We ran PET-OMAD-S (machine-learned potential) on WSi [P4/nmm] and found that its V/N is 13.9 Å³/atom.